- rhombohedral β-CuCNS, Co substituting for Cu, 25% Co: WC total spin magnetic moment of the cell 2 Bohr magnetons, largest atomic spin magnetic moment 1.563 Bohr magnetons
- AuFr₄Cl₃ (space group Cmmm), neutral native Fr interstitial, 32-atom cell: r2SCAN (remark: doubtful) total spin magnetic moment of the cell 0.500 Bohr magnetons, largest atomic spin magnetic moment 0.032 Bohr magnetons
- SiS₂, Ga substituting for Si in a sheet, 11.1% Ga: PBEsol (remark: doubtful) total spin magnetic moment of the cell 0.500 Bohr magnetons, largest atomic spin magnetic moment 0.035 Bohr magnetons
- MoO₃-II, Bi substituting for Mo, 12.5% Bi: r²SCAN+rVV10 total spin magnetic moment of the cell 1 Bohr magnetons
- Mg2MnSe3 (space group Cm), neutral Se vacancy (next to 2 Mg and 2 Mn), 30-atom cell: rMS-RPBEl (remark: not the ground state) total spin magnetic moment of the cell 25 Bohr magnetons, largest atomic spin magnetic moment 4.474 Bohr magnetons
- BaTl2Cr2O8 (space group R-3m), neutral O vacancy (2-fold site), 26-atom cell: PBEsol total spin magnetic moment of the cell 2 Bohr magnetons, largest atomic spin magnetic moment 1.264 Bohr magnetons
- MnYC₂ (space group P6₃/mmc), P substituting for C, 1 in 16: SCAN+rVV10 (remark: doubtful) total spin magnetic moment of the cell 20.5 Bohr magnetons
- Zn₆CdS₇ (space group R3m), Bi substituting for Zn (site 2 of 6), 1 in 18: LDA total spin magnetic moment of the cell 1 Bohr magnetons, largest atomic spin magnetic moment 0.502 Bohr magnetons
- spinel Ge₃N₄, W substituting for Ge (6-fold site), 1 in 24: r2SCAN total spin magnetic moment of the cell 2 Bohr magnetons
- CoK₅SeO₂ (space group P4/mmm), neutral vacancy on the O sublattice, 36-atom cell: HSE06 total spin magnetic moment of the cell 8 Bohr magnetons, largest atomic spin magnetic moment 2.331 Bohr magnetons
- GaSnNaF₆ (space group P312), neutral Cu interstitial, 27-atom cell: WC total spin magnetic moment of the cell 1 Bohr magnetons, largest atomic spin magnetic moment 0.402 Bohr magnetons
- chalcopyrite-type CuPN₂, Ga substituting for P, 1 in 8: AK13 total spin magnetic moment of the cell 2 Bohr magnetons, largest atomic spin magnetic moment 0.203 Bohr magnetons
- ordered In₀.₄Al₀.₆P₀.₂As₀.₈ (space group R3m), neutral vacancy on the As sublattice (next to 4 In), 40-atom cell: LDA (remark: doubtful) total spin magnetic moment of the cell 0.407 Bohr magnetons, largest atomic spin magnetic moment 0.048 Bohr magnetons
- rhombohedral double perovskite TaBiBa₂O₆, Rh substituting for Ta, 1 in 4: r2SCAN total spin magnetic moment of the cell 2 Bohr magnetons, largest atomic spin magnetic moment 1.089 Bohr magnetons
- MnAgLi₂Cl₆ (space group P1), neutral antisite Mn on the Li sublattice (site 2 of 2), 30-atom cell: PBEsol total spin magnetic moment of the cell 18 Bohr magnetons, largest atomic spin magnetic moment 4.370 Bohr magnetons
- NbOBrI₂ (space group C2/m), Mo substituting for Nb, 1 in 6: LDA+U total spin magnetic moment of the cell 0.999 Bohr magnetons, largest atomic spin magnetic moment 0.973 Bohr magnetons
- SnGa₂Mg₃O₈ (space group Cm), neutral vacancy on the Ga sublattice (site 2 of 2), 28-atom cell: mBEEF total spin magnetic moment of the cell 3 Bohr magnetons, largest atomic spin magnetic moment 0.674 Bohr magnetons
- Nb₂O₅ (space group P1̄), Ge substituting for Nb, 1 in 8: r2SCAN total spin magnetic moment of the cell 1 Bohr magnetons, largest atomic spin magnetic moment 0.783 Bohr magnetons
- ordered In₀.₇₅Ga₀.₂₅Se₀.₅S₀.₅ (space group Cm), Bi substituting for Se (next to 1 Ga and 2 In), 1 in 6: rVV10 (remark: doubtful: the moment doesn't fit the electron count, so bands are partly filled on this k-mesh) total spin magnetic moment of the cell 0.552 Bohr magnetons, largest atomic spin magnetic moment 0.116 Bohr magnetons
- half-Heusler TiPtGe (space group F-43m), Te substituting for Ge, 12.5% Te: r2SCAN total spin magnetic moment of the cell 2 Bohr magnetons, largest atomic spin magnetic moment 0.287 Bohr magnetons
- orthorhombic Sb₂S₃, vanadium substituting for Sb (3-fold site), 12.5% V: SCAN+rVV10 total spin magnetic moment of the cell 1.998 Bohr magnetons, largest atomic spin magnetic moment 1.921 Bohr magnetons
- stannite-type ZnCu₂GeS₄, Si substituting for Zn, 1 in 4: LDA (remark: doubtful) total spin magnetic moment of the cell 0.094 Bohr magnetons
- Na2PbMnBr6 (space group R3), I substituting for Br (site 1 of 2), 1 in 18: r²SCAN+rVV10 total spin magnetic moment of the cell 15 Bohr magnetons, largest atomic spin magnetic moment 4.599 Bohr magnetons
- HgTl₂SiTe₄ (space group I4̄2m), neutral H interstitial, 32-atom cell: r²SCAN+rVV10 total spin magnetic moment of the cell 1 Bohr magnetons, largest atomic spin magnetic moment 0.157 Bohr magnetons